[hybrid DFT (HSE06)] tellurantimony (antimony telluride), interstitial oxygen atom, μi = μi(pure element) for every species (remark: an unsure finite-size correction; a lower state may be missing; not checked against measurements): formation energy at the VBM for charge state -2 = -0.27 eV
[r2SCAN+rVV10] OH-terminated α-cristobalite SiO2(101) with 4.9 OH nm⁻² as single silanols, reaction O-SnMe3* + NH3 → O-SnMe2(NH2)* + CH4 (co-reactant's ligand exchange; following O-H* + SnMe4 → O-SnMe3* + CH4; the grafted Sn is bonded to one O of the surface), calculated in a cell of 1.63 square nanometers: zero-point energy correction to the activation barrier from the adsorbed state = -0.10 eV, change in zero-point energy from the separated reactants to the transition state = -0.02 eV, ΔE_ZPE for reactant adsorption before reaction = 0.08 eV, ZPE(separated products) − ZPE(separated reactants) = 0.02 eV
[HSE06 ΔSCF on r2SCAN geometries] amorphous In-Ga-Zn oxide (In:Ga:Zn = 2:1:3), In atom (with a share of the trapped electrons; neighbours O at 2.05, 2.18, 2.50 and 2.50 Å; nearest metal In at 2.72 Å; 1.36 Å from the defect) at an O vacancy holding one H (charge -1; as H on metal; the missing O was bonded to 2 In and 2 Zn; nearest metals In at 1.4 Å, In at 2.3 Å, Zn at 2.4 Å, Zn at 3.1 Å and Zn at 3.1 Å) (remark: not checked against measurements; a learned potential made the glass; it may ionize in a larger cell; metals trap two of the electrons, and in HSE06 such forms are almost never as stable as charge +1; without the cell's charged background, about 0.2 eV higher per unit of positive charge): In 3d core-level binding energy shift relative to the In average in the defect-free film = -0.61 eV
[LAK on r2SCAN geometries] a-InZnO (In:Zn = 2:1), O atom (bonded to 4 In; 2.84 Å from the defect) at an O vacancy (charge +2; the missing O was bonded to 3 In and 1 Zn; nearest metals In at 2.3 Å, In at 2.5 Å, In at 2.6 Å, In at 2.8 Å and Zn at 2.9 Å) (remark: such values missed their lab check; a learned potential made the glass; includes a lasting rearrangement of the glass): electric quadrupole coupling constant C_Q of the O-17 nucleus = -2.07 MHz